Computed values

According to r2SCAN+rVV10, magnesium- and hafnium-codoped wurtzite GaN, with 8.33% and 8.33% of cation sites occupied, respectively ((0001) film, in-plane biaxial strain -2%, a single quasi-random Ga40Mg4Hf4N48 configuration) (remark: not checked against measurements) has a static permittivity perpendicular to c (at fixed strain) of 9.44 and a static permittivity along c (at fixed strain) of 11.25.
According to ωB97M-V/SMD//B3LYP-D4, the aqueous oxidation of the Si-H bond of Si(NH2)3-H (a cluster model of hydrogen-rich nitride or polysilazane) by peracetic acid (3 additional explicit water molecules, 1 M etchant, stepwise oxidation) (remark: this method missed its lab check; probably overstates the barrier, as another protonated group would leave first) has a gas-phase electronic part of the Gibbs energy barrier at 25 °C of 78.1 kJ/mol, a continuum solvation part of the Gibbs energy barrier at 25 °C of -13.0 kJ/mol, a zero-point part of the Gibbs energy barrier at 25 °C of -8.9 kJ/mol, a thermal enthalpy part of the Gibbs energy barrier at 25 °C of 1.0 kJ/mol and an entropic (-TΔS) part of the Gibbs energy barrier at 25 °C of -3.2 kJ/mol.
At the PBEsol on r2SCAN+rVV10 geometries level, an isolated slab with 6 metal-atom layers built from bulk ferroelectric Pca21 ZrO2 in the (010) orientation (top and bottom surfaces each with 2 adsorbed HCl per 27 Å² cell, polar direction c) (remark: not checked against measurements; sensitive to the arrangement of H) shows a magnitude of the difference between its faces' vacuum levels of 0.00 eV.
According to r2SCAN+rVV10, wz-Al0.67Sc0.33N with a cation-site La concentration of 16.7% ((0001) film, in-plane biaxial strain +2%, a single quasi-random Al24Sc16La8N48 configuration) (remark: this method missed its lab check) has an electromechanical coupling kt² of 17.7 %.
According to r2SCAN with half a core hole, an O atom (neighbours Zn at 1.95 Å (which has 4 O), Zn at 1.95 Å (4 O), In at 2.12 Å (5 O), Zn at 2.14 Å (5 O)) in amorphous mixed oxide of indium, gallium and zinc in the atomic proportions 5:1:6 (defect-free, melt-quenched sample 4, broadened by 1 eV, energy scale aligned to the experimental peak of ZnO) (remark: not checked against measurements; a learned potential made the glass) has a peak cross-section of the O K-edge absorption (1st of 2 peaks) of 1.06 Mb and a peak cross-section of the O K-edge absorption (2nd of 2 peaks) of 0.68 Mb.
At the HSE06 hybrid DFT level, substitutional N at the O site in an amorphous Al2O3 stack between TaN(001) electrodes (2.1 Å from the outermost electrode layer at interface 1, site with 2 Al + 1 Ta nearest neighbours, areal density 8.0×10¹³ cm⁻²) (remark: one site in one model; only its sign was checked against measurements) shows a shift of the electron barrier (positive if the effective work function rises) of 0.28 eV.
At the RPBE//rev-vdW-DF2 level, Ru(OH) adsorbed on Ru(0001) (remark: the same calculation in rev-vdW-DF2 missed its lab check) shows a formation energy (against Ru(s), H2O(g) and H2(g)) of 0.60 eV.
At the PBE0-D3(BJ)/SMD//B3LYP-D4 level, the aqueous cleavage of the Si-O bond of Si(CH3)(OH)2-OSiH3 (a cluster model of a low-k organosilicate) by HF with acetic acid (3 additional explicit water molecules, 1 M preassociated etchant, associative pathway) (remark: this method missed its lab check; the change with temperature is unreliable) shows a log10 of the Eyring rate per bond in s⁻¹ (80 °C, 1 mol/L of preassociated etchant) of 2.4.